Simulation summary

| Compound | Symmetry | Functional | Formation energy from the elements [eV atom⁻¹] | observed |
|---|---|---|---|---|
| Zn3As2 | P42/nmc | r2SCAN+rVV10 | -0.19 | Zn3As2 (phase not stated): formation enthalpy = -32.2 kcal/mol (298 K) |